DFT results

GGA-PBE predicts that GaAlN2 (space group P3m1) (remark: doubtful: it includes the strain energy of another functional's geometry) has a configurational energy (Pm ordering taken as zero) of 4.852 meV/atom.
GGA-PBEsol predicts that Mg4SSe3 (space group No. 8) (Cm ordered phase, 42% dissimilar pairs) has a configurational energy (Pm ordering taken as zero) of 0.980 meV/atom.
GFN1-xTB (tight binding) predicts that C4Ge3Sn (space group No. 166) has a configurational energy (Pm ordering taken as zero) of 43.72 meV/atom.
r²SCAN predicts that MoSeTe (space group No. 38) (remark: doubtful: it includes the strain energy of another functional's geometry) has a configurational energy (Pm ordering taken as zero) of 10.43 meV/atom.
PW91 predicts that MgO4Zn3 (space group No. 9) (remark: doubtful: it includes the strain energy of another functional's geometry) has a configurational energy (Pm ordering taken as zero) of -0.109 meV/atom.
WC gives Al3GaN4 (space group No. 8) (Cm ordered phase, 42% dissimilar pairs) (remark: doubtful: it includes the strain energy of another functional's geometry) a configurational energy (Pm ordering taken as zero) of 0.396 meV/atom.
LDA+U predicts that CaO6PbTiZr (space group No. 38) (remark: doubtful: it includes the strain energy of another functional's geometry) has a configurational energy (Pm ordering taken as zero) of -14.35 meV/atom.
GGA-PBE predicts that Al2RhRu (space group No. 10) (P4/mmm ordering) has a configurational energy (Pm ordering taken as zero) of 3.566 meV/atom.
LDA gives Pb8S3Se5 (space group No. 47) (remark: doubtful: it includes the strain energy of another functional's geometry) a configurational energy (Pm ordering taken as zero) of 2.020 meV/atom.
SevenNet-l3i5 (machine-learned potential) gives NbO5Ta (space group No. 1) (P1 ordered phase, 33% dissimilar pairs) (remark: doubtful: the cells may differ in a second way, such as a distortion that only some of them made, so their differences needn't come from the stated change) a configurational energy (Pm ordering taken as zero) of -6.137 meV/atom.
GGA-PBEsol gives Ga4Sb3Bi (space group Cc) a configurational energy (Pm ordering taken as zero) of 0.158 meV/atom.
r²SCAN predicts that Ta2NbCN2 (space group Cm) (Cm order with 44% unlike pairs) (remark: doubtful: it includes the strain energy of another functional's geometry) has a configurational energy (Pm ordering taken as zero) of -6.722 meV/atom.